First-principles data

Crystal, Symmetry, Theory, Electronic DOS at the Fermi energy [per eV per atom]
Ho5Ir2, C2/c, r2SCAN meta-GGA, 0.85
CuRh2La2, Immm, r2SCAN meta-GGA, 0.60
cubic zirconium trialuminide, -, r2SCAN meta-GGA, 0.42
ScIn2, Cmmm, r2SCAN meta-GGA, 0.45
Ni2MnGa, Fm-3m, r2SCAN meta-GGA, 0.81
Sn4Au3AgLa2, P-4m2, r2SCAN meta-GGA, 0.41
Rh4SrAs3, P4/mmm, r2SCAN meta-GGA, 0.36
Co6FeGe3, P2_1/m, r2SCAN meta-GGA, 0.39
Pt9Ga3B4, P-62c, r2SCAN meta-GGA, 0.28
TiSrAsO, P6_3mc, r2SCAN meta-GGA, 0.19
CuPd2W, P4/mmm, r2SCAN meta-GGA, 0.46
FeNiCa2N2, Pmmm, r2SCAN meta-GGA, 0.045
PtRh3Ba8, R-3m, r2SCAN+rVV10, 0.70
HfTi2Se6, P-31m, r2SCAN+rVV10, 0.053
Ir2InB2, Fddd, r2SCAN meta-GGA, 0.18
IrMg2B6, Pbam, r2SCAN meta-GGA, 0.041